Computed values

dissociation of adsorbed SiH2CH3 into adsorbed SiHCH3 and an adsorbed H atom on Ni-terminated δ-Ni2Si(100) (axes b < a < c) by rev-vdW-DF2 => stretched Si-H bond length in the TS geometry (bond breaking) 2.38 Å, modulus of the imaginary harmonic frequency of the transition structure on a rigid slab 521 cm^-1, net Bader charge on the adsorbate in the activated complex 0.23 e, ΔE_ZPE‡ for the forward reaction -0.07 eV
the reaction SiH2OC(CH3)(CHC(CH3)(O))* → SiHOC(CH3)(CHC(CH3)(O))* + H* on Mo(321) by rev-vdW-DF2 => stretched Si-H bond length in the TS geometry (bond breaking) 2.08 Å, modulus of the imaginary harmonic frequency of the transition structure on a rigid slab 656 cm^-1, net Bader charge on the adsorbate in the activated complex -1.94 e, ΔE_ZPE‡ for the forward reaction -0.07 eV
SiHN(CH3)2(ads) → SiN(CH3)2(ads) + H(ads) on Si-terminated IrSi(011) (axes b < a < c) by rev-vdW-DF2 (remark: the saddle has no imaginary mode on a rigid slab) => stretched Si-H bond length in the TS geometry (bond breaking) 1.71 Å, net Bader charge on the adsorbate in the activated complex 0.79 e, ΔE_ZPE‡ for the forward reaction -0.06 eV
reaction of adsorbed Si3H8 with adsorbed Cl to give adsorbed SiH3SiH2SiH2 and HCl on the Si-terminated hexagonal MoSi2(10-11) surface by rev-vdW-DF2 (remark: a lower path, on which other bonds change too, may exist) => stretched Si-H bond length in the TS geometry (bond breaking) 2.01 Å, H-Cl bond length in the transition state (forming bond) 1.59 Å, modulus of the imaginary harmonic frequency of the transition structure on a rigid slab 663 cm^-1, net Bader charge on the adsorbate in the activated complex -0.22 e, ΔE_ZPE‡ for the forward reaction -0.11 eV
surface reaction SiHI2(a) → SiI2(a) + H(a) on the Si termination of TiSi(210) (unit cell axes b < c < a) by rev-vdW-DF2 (remark: the barrier may be far too high, as the path may not begin at the reactant's lowest pose) => stretched Si-H bond length in the TS geometry (bond breaking) 1.91 Å, modulus of the imaginary harmonic frequency of the transition structure on a rigid slab 695 cm^-1, net Bader charge on the adsorbate in the activated complex -0.72 e, ΔE_ZPE‡ for the forward reaction -0.08 eV
elementary step Si2H6(ads) + I(ads) → SiH3SiH2(ads) + HI(ads) on the Si-terminated (10-12) surface of TaSi2 by rev-vdW-DF2 => stretched Si-H bond length in the TS geometry (bond breaking) 2.75 Å, H-I bond length in the transition state (forming bond) 1.86 Å, modulus of the imaginary harmonic frequency of the transition structure on a rigid slab 230 cm^-1, net Bader charge on the adsorbate in the activated complex -0.54 e, ΔE_ZPE‡ for the forward reaction -0.11 eV
SiH3CH2CHCH2(ads) → SiH2CH2CHCH2(ads) + H(ads) on Si-terminated PtSi(011) (axes b < a < c) by rev-vdW-DF2 (remark: the saddle has no imaginary mode on a rigid slab; the barrier may be too low, as DFT didn't follow the whole path) => stretched Si-H bond length in the TS geometry (bond breaking) 1.92 Å, net Bader charge on the adsorbate in the activated complex -0.88 e, ΔE_ZPE‡ for the forward reaction -0.03 eV
SiHCl2(ads) → SiCl2(ads) + H(ads) on Si-terminated C54-phase TiSi2(111) by rev-vdW-DF2 => stretched Si-H bond length in the TS geometry (bond breaking) 3.74 Å, modulus of the imaginary harmonic frequency of the transition structure on a rigid slab 244 cm^-1, net Bader charge on the adsorbate in the activated complex -0.84 e, ΔE_ZPE‡ for the forward reaction -0.07 eV
SiH2OCH(CH2N(CH3)2)(CH3)* → SiHOCH(CH2N(CH3)2)(CH3)* + H* on the Cu(111) surface by rev-vdW-DF2 => stretched Si-H bond length in the TS geometry (bond breaking) 2.20 Å, modulus of the imaginary harmonic frequency of the transition structure on a rigid slab 314 cm^-1, net Bader charge on the adsorbate in the activated complex 0.01 e, ΔE_ZPE‡ for the forward reaction -0.07 eV
SiH4* + Cl* -> SiH3* + HCl* on Ni/Si-terminated NiSi (111) by rev-vdW-DF2 (remark: DFT didn't follow the whole path) => stretched Si-H bond length in the TS geometry (bond breaking) 2.05 Å, H-Cl bond length in the transition state (forming bond) 1.66 Å, modulus of the imaginary harmonic frequency of the transition structure on a rigid slab 854 cm^-1, net Bader charge on the adsorbate in the activated complex -0.32 e, ΔE_ZPE‡ for the forward reaction -0.10 eV
loss of one H atom from adsorbed SiHF2 to the Ru(0001) surface, leaving SiF2* and H* by rev-vdW-DF2 => stretched Si-H bond length in the TS geometry (bond breaking) 2.24 Å, modulus of the imaginary harmonic frequency of the transition structure on a rigid slab 328 cm^-1, net Bader charge on the adsorbate in the activated complex 0.08 e
the reaction SiH2CH2CHCH2* → SiHCH2CHCH2* + H* on Co/Si-terminated CoSi2(110) by rev-vdW-DF2 => stretched Si-H bond length in the TS geometry (bond breaking) 2.41 Å, modulus of the imaginary harmonic frequency of the transition structure on a rigid slab 414 cm^-1, net Bader charge on the adsorbate in the activated complex -1.12 e, ΔE_ZPE‡ for the forward reaction -0.08 eV
the reaction SiHOC(CF3)(CHC(CF3)(O))* → SiOC(CF3)(CHC(CF3)(O))* + H* on Rh(111) by rev-vdW-DF2 => stretched Si-H bond length in the TS geometry (bond breaking) 2.05 Å, modulus of the imaginary harmonic frequency of the transition structure on a rigid slab 372 cm^-1, net Bader charge on the adsorbate in the activated complex 0.22 e, ΔE_ZPE‡ for the forward reaction -0.08 eV
SiHF3_ad → SiF3_ad + H_ad on RhSi(011) (MnP-type, Si-terminated, axes b < a < c) by rev-vdW-DF2 (remark: the saddle is mainly another motion than the bond's breaking) => stretched Si-H bond length in the TS geometry (bond breaking) 1.52 Å, modulus of the imaginary harmonic frequency of the transition structure on a rigid slab 30 cm^-1, net Bader charge on the adsorbate in the activated complex -0.07 e, ΔE_ZPE‡ for the forward reaction -0.01 eV
splitting of chemisorbed SiH3Br into adsorbed SiH2Br and a hydrogen adatom on Si-terminated Mo5Si3(110) by rev-vdW-DF2 (remark: the barrier may be too low, as DFT didn't follow the whole path; it probably has a faster way to split) => stretched Si-H bond length in the TS geometry (bond breaking) 1.79 Å, modulus of the imaginary harmonic frequency of the transition structure on a rigid slab 62 cm^-1, net Bader charge on the adsorbate in the activated complex -0.42 e, ΔE_ZPE‡ for the forward reaction -0.02 eV
elementary step SiH4(ads) + F(ads) → SiH3(ads) + HF(ads) on the Si-terminated (10-12) surface of NbSi2 by rev-vdW-DF2 => stretched Si-H bond length in the TS geometry (bond breaking) 2.25 Å, H-F bond length in the transition state (forming bond) 1.11 Å, modulus of the imaginary harmonic frequency of the transition structure on a rigid slab 581 cm^-1, net Bader charge on the adsorbate in the activated complex -0.79 e, ΔE_ZPE‡ for the forward reaction -0.10 eV
SiHN(C(CH3)(NCH3))(CH3)* → SiN(C(CH3)(NCH3))(CH3)* + H* on the Ir(111) surface by rev-vdW-DF2 => stretched Si-H bond length in the TS geometry (bond breaking) 1.58 Å, modulus of the imaginary harmonic frequency of the transition structure on a rigid slab 678 cm^-1, net Bader charge on the adsorbate in the activated complex 0.40 e, ΔE_ZPE‡ for the forward reaction -0.11 eV
reaction SiH4* + Cl* → SiH3* + HCl* on Co/Si-terminated CoSi(100) precovered with 8.5 Cl per nm², cell cross-section 1.17 nm^2 by rev-vdW-DF2 (remark: the barrier may be too high, as the path starts above the reactants' lowest state; the surface itself rearranges; the layer rearranges into a higher form than its reference, and a lower one may exist) => stretched Si-H bond length in the TS geometry (bond breaking) 2.19 Å, H-Cl bond length in the transition state (forming bond) 1.43 Å, modulus of the imaginary harmonic frequency of the transition structure on a rigid slab 88 cm^-1, net Bader charge on the adsorbate in the activated complex 0.00 e, ΔE_ZPE‡ for the forward reaction -0.03 eV
reaction Si3H8* + Br* → SiH3SiH2SiH2* + HBr* on Si-terminated ZrSi2(021) (axes c < a < b) by rev-vdW-DF2 => stretched Si-H bond length in the TS geometry (bond breaking) 1.99 Å, H-Br bond length in the transition state (forming bond) 1.63 Å, modulus of the imaginary harmonic frequency of the transition structure on a rigid slab 363 cm^-1, net Bader charge on the adsorbate in the activated complex -0.33 e, ΔE_ZPE‡ for the forward reaction -0.11 eV
loss of one H atom from adsorbed SiH2Cl2 to the W(110) surface, leaving SiHCl2* and H* by rev-vdW-DF2 (remark: it probably has a faster way to split) => stretched Si-H bond length in the TS geometry (bond breaking) 2.00 Å, modulus of the imaginary harmonic frequency of the transition structure on a rigid slab 508 cm^-1, net Bader charge on the adsorbate in the activated complex -0.84 e, ΔE_ZPE‡ for the forward reaction -0.05 eV